Computed values

single Cu adatom on Ru(0001) with W in a quarter of its top layer by r2SCAN+rVV10 (remark: the added element's arrangement is assumed) → d_TS(ad–Ru), shortest, lowest-barrier hop 2.41 Å, height above the topmost atom of the clean surface at the saddle point of the lowest-barrier hop 2.01 Å, Bader charge at the saddle point of the lowest-barrier hop -0.01 e, absolute value of the Hirshfeld-projected spin moment on the adatom, easiest-hop TS 0.00 Bohr magnetons